DFT results

ScRuGe (P-62m) / r2SCAN+rVV10 / heat of formation -0.86 eV/atom
BiNa3O4 (P2/c), gap: HSE06, wavelength: 589, thickness: 500 / r2SCAN with independent particles and HSE06's gap, at 589 nm / refractive index n at 589 nm (below the direct band gap) 2.01 / optical birefringence at λ = 589 nm (provided ħω is below the direct bandgap) 0.102
delta-AuSn, (21-30) slab / r²SCAN / work function 4.38 eV
La2Mo3O12 (C2/c) / r2SCAN+U / compression modulus 59 GPa
Mg2SnGeP4 (I-4) / r²SCAN / D_calc 3.21 g/cm³ / energy above the convex hull of competing phases 7 meV/atom / cohesive energy Ec 3.42 eV/atom
Ba5O9Pt2 (P321) / HSE06 / mean atomic volume 16.6 Å³ per atom
CCaN2 (R-3m) / derived from r2SCAN and from AFQMC on cohesion (with the RPA's size correction) / E_coh/V (AFQMC) 0.394 eV/Å³
L10-ordered IrMn, (100) slab / r²SCAN / E_surf 2.67 J/m²
AlScTe3 (Ama2) / the RPA on a reaction (on r2SCAN's orbitals, with some energies from r2SCAN+rVV10) (remark: with the correction of another form of a product) / energy released by reactive uptake of O2 in the random-phase approximation 9.54 eV per molecule
AuNiSn (Pnma) / r²SCAN / G 38 GPa / Young's modulus E 104 GPa
AcOF (F-43m) / r2SCAN+rVV10, for one domain at 0 K / abs(d33) 0.0 pC/N
F7LiMn2 (C2/c) / r2SCAN+DMFT at 600 K, paramagnetic / largest DMFT instantaneous local moment m_inst along the spin quantisation axis 3.96 Bohr magnetons / largest long-lived local moment of the paramagnet along a single axis from dynamical mean-field theory 3.92 Bohr magnetons / calculated energy gap of the paramagnetic state from dynamical mean-field theory 3.17 eV
orthorhombic Bi2O5Si (Cmc2_1) / G0W0 with spin-orbit coupling / calculated E_gap 4.13 eV
ordered ZnTe0.2S0.8 (I-4m2) / r²SCAN / heat of formation -0.86 eV/atom
O5PTa (P2_12_12_1), no spin / r2SCAN+U+rVV10 / D_calc 4.92 g/cm³
O3Rh2 (R-3c), (10-14) slab / r²SCAN / E_surf 1.94 J/m²